Task: estimate the r2SCAN result for Cr3Fe2Al6 (space group Immm).
Answer: density of states within about 0.4 eV of the Fermi energy 0.411 states/eV per atom, spin polarization around the Fermi energy -21.31 % and largest local magnetic moment (spin contribution) 3.313 μ_B